1. NaBP2O7 in Pcca, orthorhombic: r2SCAN+rVV10 εs 4.2
2. CaY3Te4 in Pm-3m, cubic: r2SCAN, from the optical spectrum Drude plasma frequency 4.94 eV
3. Cu3TaPdTe4 in Cm, monoclinic: HSE06 computed smallest direct gap 0.59 eV
4. Tl2BiGaTe4 in I-42m, tetragonal: HSE06 computed electronic band gap 0.60 eV